Im-3m Li(100) on P-3m1 HfTe2(0001) by r2SCAN+rVV10 -> work of separation 1.08 J/m², shortest distance across 2.64 Å, contact potential -1.78 eV
interface between NiAl(110) and YOF(0001) by r2SCAN+rVV10 (remark: this method failed a lab check: a work of adhesion's change between two substrates) -> work of separation 0.420 J/m², work of adhesion (at most twice the metal's surface energy) 0.421 J/m², contact angle 142 degrees
Ti2O3(01-12)/WC(11-20) junction by r2SCAN+rVV10 -> work of separation 3.26 J/m², shortest distance across 2.03 Å, contact potential -1.78 eV
WC(11-20)/TiGe2(001) junction by r2SCAN+rVV10 -> work of separation 3.94 J/m², shortest distance across 2.12 Å, contact potential 0.509 eV
Ta2Ni(110)/FeAs2(101) junction by r2SCAN+rVV10 (remark: this method failed a lab check: work of separation) -> work of separation 4.34 J/m²
NbSe3(001)/AlSb(110) junction by r2SCAN+rVV10 (remark: this method failed a lab check: work of separation) -> work of separation 0.503 J/m²
Pt2B(0001)/ZnSb(010) junction by r2SCAN+rVV10 (remark: this method failed a lab check: work of separation) -> work of separation 2.41 J/m²
P63/mmc BN(0001) on I4/mmm Bi2O2Te(101), fit 3 by r2SCAN+rVV10 -> work of separation 0.335 J/m², shortest distance across 3.25 Å, interface dipole -0.258 eV
BP(110)/ZnSnO3(11-20) junction by r2SCAN+rVV10 -> work of separation 2.84 J/m², shortest distance across 1.45 Å, interface dipole -0.0274 eV
InAs(110)/hexagonal MoTe2(0001) junction by r2SCAN+rVV10 -> work of separation 0.269 J/m², shortest distance across 3.51 Å, interface dipole 0.134 eV
P63/mmc Ti(0001) on P63/mmc AlTi4N3(0001) by r2SCAN+rVV10 -> work of separation 4.84 J/m², shortest distance across 2.93 Å, contact potential -0.277 eV
P-4m2 Si3Ge(110) [diamond structure (100)] on P63/mmc WSe2(0001) by r2SCAN+rVV10 -> work of separation 0.397 J/m², shortest distance across 2.77 Å, interface dipole 0.597 eV